Calculated properties

Ba$_3$SSe$_2$ in C2/c, No. 15 by revPBE0 -> computed widest gap near the Fermi level 3.729 eV, computed gap between filled and empty levels 3.729 eV
Sr$_2$ZnSb$_2$ in Ibam, No. 72, Sb-site Ge, 1 of 12 replaced by r2SCAN meta-GGA -> substitution energy 1.61 eV
MnCu$_4$In(10$\bar{1}$0) surface in P6$_3$mc, No. 186, 8.4-Å-thick slab by HSE06 hybrid DFT -> computed band gap 0.00 eV
CrIn2Se4 in Imma, neutral In-on-Se antisite (next to 2 Cr and 2 In), 28-atom cell by PBEsol+DMFT -> largest lasting moment of a d shell in the paramagnet 4.118 μB, largest instantaneous moment of a d shell 4.227 μB
In$_2$PSb in Pm, No. 6 by HSE06 hybrid DFT -> computed widest gap near the Fermi level 0.300 eV, computed gap between filled and empty levels 0.300 eV
Ca$_2$VO$_4$, (010) thin film, ~14 Å thick, indexed on the ordered crystal's axes, outermost Ca replaced by Sr by GGA-PBEsol -> ionization potential 1.40 eV
LuO$_2$ in C2/m, No. 12, Lu-site Sc, 1 of 8 replaced by r2SCAN meta-GGA -> lattice constant a 6.733 Å, lattice constant b 3.553 Å, lattice constant c 6.004 Å, mean distance from the doped site to its 7 nearest neighbours 2.211 Å, change in volume per atom -1.603 %
Co$_2$AlSi$_2$ in P$\bar{3}$m1, No. 164 by rMS-RPBEl -> density of states within about 0.4 eV of the Fermi level 0.325 states/eV per atom
InGa$_3$Al$_8$As$_{12}$ in Cm, No. 8 by r2SCAN meta-GGA -> hole mass (harmonic mean over directions) 0.222 m_e, energy of mixing from InAl2As3 and GaAl2As3 in the Imm2 structure 2.387 meV/atom
chalcopyrite copper gallium sulfide, Ga-site Ta, 1 of 8 replaced by GGA-PBEsol -> substitution energy 1.63 eV
ErNi4Cd in F-43m by r2SCAN meta-GGA -> density of states within about 0.4 eV of the Fermi level 1.311 states/eV per atom, spin polarisation near the Fermi level -60.31 %, largest spin moment on one atom 2.805 μB
CoPt5Ni6 in Immm, (001) surface, 5.6 Å film by PBEsol+DMFT -> computed band gap 0.00 eV
TaRu$_5$Si$_4$(101) surface in P4/mmm, No. 123, 11.4-Å-thick slab by HSE06 hybrid DFT -> computed band gap 0.00 eV
HfZr2Pd in P4/mmm by vdW-DF-cx -> density of states within about 0.4 eV of the Fermi level 0.922 states/eV per atom
PtCu$_4$ in I4/m, No. 87 by HSE06 hybrid DFT (remark: doubtful: it includes the strain energy of another functional's geometry) -> formation energy -0.13 eV/atom
Ge$_5$Si$_3$ in P$\bar{4}$m2, No. 115 by r2SCAN meta-GGA -> lattice constant a 3.948 Å, lattice constant c 11.14 Å
Hg3Se2Te in Pmm2, neutral Se vacancy (site 1 of 3), 24-atom cell, from the pure elements by r²SCAN+SOC -> formation energy 1.83 eV
TaMo$_2$ in P$\bar{3}$m1, No. 164, neutral B in an interstitial position, 36 atoms/cell by HSE06 hybrid DFT -> density of states within about 0.4 eV of the Fermi level 0.425 states/eV per atom
Zn$_2$SnAs$_3$(010) surface in Cc, No. 9, 6.1-Å-thick slab by GGA-PBEsol -> work function 5.43 eV
NbRh3 in Pm-3m, (111) surface, 8.9 Å film by mBEEF -> density of states within about 0.2 eV of the Fermi level 0.930 states/eV per atom
double perovskite Sr$_2$CuOsO$_6$ by HISS -> magnetic moment 0.30 μB/atom
Sr$_3$InO in P6$_3$/mmc, No. 194 by MACE-MPA-0 (machine-learned potential) -> lowest optical phonon at the zone centre (negative if imaginary) 13.29 cm⁻¹
Ru$_3$Ir in P$\bar{6}$m2, No. 187 by r2SCAN meta-GGA -> density of states within about 0.2 eV of the Fermi level 0.735 states/eV per atom, mean Fermi velocity 6.308 10⁵ m/s
CoV(110) surface in Pm$\bar{3}$m, No. 221, 12.1-Å-thick slab by N12 -> work function 4.29 eV
Zr$_8$Ga$_4$CN$_3$ in P$\bar{3}$m1, No. 164, neutral Zr-site vacancy (site 1 of 4), 48 atoms/cell by HSE06 hybrid DFT -> density of states within about 0.4 eV of the Fermi level 0.290 states/eV per atom
La$_2$SbSe(11$\bar{2}$0) surface in R$\bar{3}$m, No. 166, 4.4-Å-thick slab by vdW-DF-cx -> work function 2.68 eV
Sc2BiSbTe6 in Pm, sheet, 2 layers by r²SCAN+D3(BJ) -> mean distance to the nearest neighbour 2.934 Å, height between the outermost atoms 17.55 Å, mean spacing of the layers 10.38 Å
W2Mo4C5Si in P3m1 by MS-PBEl -> density of states within about 0.4 eV of the Fermi level 0.333 states/eV per atom
D022 MoNi$_3$ in I4/mmm, No. 139, neutral Mo-site vacancy, 36 atoms/cell by HSE06 hybrid DFT -> density of states within about 0.4 eV of the Fermi level 0.458 states/eV per atom
Co8Au in I4/mmm, (001) surface, 7.1 Å film by HISS (remark: doubtful: it includes the strain energy of another functional's geometry) -> surface energy 1.18 J/m2
IrP2 in P21/c, (010) surface, 5.8 Å film by r²SCAN+D3(BJ)-ATM -> ionization potential 5.46 eV
In$_2$SiS$_3$ in P$\bar{1}$, No. 2, isolated sheet, 1-layer-thick film by DFT-LDA (remark: doubtful: it includes the strain energy of another functional's geometry) -> formation energy -0.47 eV/atom